Q: What does r2SCAN ΔSCF on r2SCAN+rVV10 geometries give for a Si atom (in SiH3; bonded to 3 H, and to N of the surface) of reacted SiH4 (split into SiH3 (on N) and H (on Si)) on adsorbate-free β-Si3N4(10-10) (coverage 0.76 per nm²) (remark: not checked against measurements; other products may be lower)?
A: The Si 2p3/2 CLS relative to Si coordinated to 4 H in an isolated SiH4 molecule is -0.59 eV, the Si 2p3/2 XPS shift due to initial-state effects, relative to Si with 4 bonded H neighbors in SiH4 vapor is 0.93 eV and the Si 2p3/2 final-state shift (screening part only) vs. Si bonded to 4 H in SiH4(g) is -1.52 eV.

Task: estimate the r2SCAN ΔSCF on r2SCAN+rVV10 geometries result for a Si atom (bonded to H and 2 N, and to O and Ru of the surface) of intact adsorbed SiH2(NMe2)2 on Ru(0001), with a quarter layer of O in hcp hollows (2×2) (coverage 0.99 per nm²) (remark: not checked against measurements; at best metastable, as a reacted form is lower; a bond of the surface opens).
Answer: core-level Si 2p3/2 binding-energy shift (relative to Si bonded to 2 H and 2 N in gaseous SiH2(NMe2)2, after adding the adsorbate-free surface's work function) -0.70 eV, initial-state part of the Si 2p3/2 shift (relative to Si bonded to 2 H and 2 N in gaseous SiH2(NMe2)2, after adding the adsorbate-free surface's work function) 1.89 eV and final-state (screening) part of the Si 2p3/2 shift (relative to Si bonded to 2 H and 2 N in gaseous SiH2(NMe2)2, after adding the adsorbate-free surface's work function) -2.59 eV

Q: What does RPBE ΔSCF on r2SCAN+rVV10 geometries give for a Si atom (bonded to 3 H and N, and to 2 Ni of the surface) of intact adsorbed SiH3(NMe2) on clean (010) face of orthorhombic NiSi (Pnma, shortest axis b) (coverage 0.89 per nm²) (remark: not checked against measurements; the thin slab distorts; the surface is metastable, as it has a lower form)?
A: The core-level Si 2p3/2 binding-energy shift (relative to Si bonded to 3 H and N in gaseous SiH3(NMe2), after adding the adsorbate-free surface's work function) is -1.11 eV.

Q: What does HSE06 ΔSCF on r2SCAN+rVV10 geometries give for a Si atom (in Cl5Si2; bonded to 3 Cl and Si) of reacted Si2Cl6 (split into Cl5FSi2 (with F from the slab, on Hf) and Cl (on Hf)) on amorphous HfO2 with 6.7 F per nm² (coverage 0.84 per nm²) (remark: not checked against measurements; one small patch, and a learned potential made the glass; the surface is metastable, as it has a lower form; other products may be lower)?
A: The Si 2p3/2 binding energy shift relative to Si bonded to 3 Cl and Si in gas-phase Si2Cl6 is -0.07 eV.

Q: What does PBEsol ΔSCF on r2SCAN+rVV10 geometries give for a Si atom (in C2H6ClSi; bonded to 2 C and Cl, and to O of the surface) of reacted SiMe2Cl2 (split into C2H6ClSi (on O and Zr) and Cl (on Zr)) on bare monoclinic ZrO2(-111) (coverage 0.75 per nm²) (remark: not checked against measurements; other products may be lower)?
A: The core-level Si 2p3/2 binding-energy shift (relative to Si bonded to 2 C and 2 Cl in gaseous SiMe2Cl2) is -1.09 eV.

Q: What does PBEsol ΔSCF on r2SCAN+rVV10 geometries give for a Si atom (in C4H12N2Si; bonded to 2 N, and to O and Ir of the surface) of reacted SiH2(NMe2)2 (split into C4H12N2Si (on Ir and O), H (on O) and H (on Ir)) on Ir(111), with a quarter layer of O in fcc hollows (2×2) (coverage 0.98 per nm²) (remark: not checked against measurements; other products may be lower)?
A: The core-level Si 2p3/2 binding-energy shift (relative to Si bonded to 2 H and 2 N in gaseous SiH2(NMe2)2, after adding the adsorbate-free surface's work function) is 0.25 eV.

Q: What does r2SCAN ΔSCF on r2SCAN+rVV10 geometries give for a Si atom (in C4H11O2Si; bonded to H and 2 O, and to O of the surface) of the adsorbed product of the step O-Si(OEt)3* → O-SiH(OEt)2* + MeCH=O (earlier: Si(OEt)4 binds at O-H and loses OEt as EtOH) on (101) surface of α-cristobalite SiO2 with a single-silanol density of 4.9 nm⁻² (coverage 0.61 per nm²) (remark: not checked against measurements; the product may have lower forms)?
A: The core-level Si 2p3/2 binding-energy shift (relative to Si bonded to 4 O in gaseous Si(OEt)4) is 0.73 eV, the initial-state part of the Si 2p3/2 shift (relative to Si bonded to 4 O in gaseous Si(OEt)4) is 1.28 eV and the final-state (screening) part of the Si 2p3/2 shift (relative to Si bonded to 4 O in gaseous Si(OEt)4) is -0.55 eV.

Q: What does RPBE ΔSCF on r2SCAN+rVV10 geometries give for a Si atom (in C3H9Si; bonded to 3 C, and to N of the surface) of the adsorbed product of the step SiMe3(NHSiMe3) → SiMe3* + NHSiMe3* on pristine TiN(100) (coverage 0.86 per nm²) (remark: not checked against measurements; the program warned about the relaxation's electronic state; the product may have lower forms; the hole is probably overscreened in this small cell)?
A: The core-level Si 2p3/2 binding-energy shift (relative to Si bonded to N and 3 C in gaseous SiMe3(NHSiMe3), after adding the adsorbate-free surface's work function) is -1.59 eV.